DFT results

amorphous multicomponent oxide with In, Ga and Zn cations in a mole ratio of 3:2:1, In atom (bonded to 4 O; to 5 O without the defect; 3.04 Å from the defect) at an O vacancy holding two H (charge 0; as two H on metals; the missing O was bonded to 2 In, 1 Ga and 1 Zn; nearest metals Zn at 1.9 Å, Ga at 2.1 Å, In at 2.5 Å, In at 3.1 Å and In at 3.6 Å)
functional: r²SCAN
remark: not checked against measurements; a learned potential made the glass; with the core hole its sign may differ
initial-state contribution to the In 1s binding energy shift from the average over In atoms in the defect-free film: 0.04 eV
initial-state In 1s core-level shift (CLS) from the same atom's binding energy in the pristine structure: -0.07 eV

amorphous InGaZnO4 of low density (5.24 g/cm³), In atom (bonded to 4 O; to 5 O without the defect; 2.28 Å from the defect) at an O vacancy (charge 0; the missing O was bonded to 1 In, 1 Ga and 1 Zn; nearest metals Ga at 1.5 Å, Zn at 1.7 Å, In at 2.3 Å, Zn at 3.0 Å and Zn at 3.2 Å)
functional: r²SCAN
remark: not checked against measurements; a learned potential made the glass; the structure isn't a minimum in HSE06; with the core hole its sign may differ
initial-state contribution to the In 1s binding energy shift from the average over In atoms in the defect-free film: 0.25 eV
initial-state In 1s core-level shift (CLS) from the same atom's binding energy in the pristine structure: 0.39 eV

amorphous multicomponent oxide with In, Ga and Zn cations in a mole ratio of 3:1:2, In atom (bonded to 5 O and 1 H; to 6 O without the defect; 2.04 Å from the defect) at an O vacancy holding two H (charge +2; as one H on metal and a hydroxyl; the missing O was bonded to 2 In, 1 Ga and 1 Zn; nearest metals In at 2.0 Å, In at 2.2 Å, Ga at 2.2 Å, Zn at 2.9 Å and Ga at 3.4 Å)
functional: r²SCAN
remark: not checked against measurements; a learned potential made the glass; without the cell's charged background, about 0.2 eV higher per unit of positive charge; with the core hole its sign may differ
initial-state contribution to the In 1s binding energy shift from the average over In atoms in the defect-free film: -0.04 eV
initial-state In 1s core-level shift (CLS) from the same atom's binding energy in the pristine structure: 0.21 eV

amorphous In-Ga-Zn oxide (In:Ga:Zn = 2:2:1), In atom (bonded to 6 O; 3.43 Å from the defect) at interstitial H (charge -1; as H on metal; nearest metals In at 1.8 Å, In at 1.9 Å, Ga at 2.7 Å, Ga at 3.2 Å and In at 3.4 Å)
functional: r²SCAN
remark: not checked against measurements; a learned potential made the glass; usually not the lowest form at this charge; without the cell's charged background, about 0.2 eV higher per unit of positive charge; with the core hole its sign may differ
initial-state contribution to the In 1s binding energy shift from the average over In atoms in the defect-free film: -0.83 eV
initial-state In 1s core-level shift (CLS) from the same atom's binding energy in the pristine structure: -0.05 eV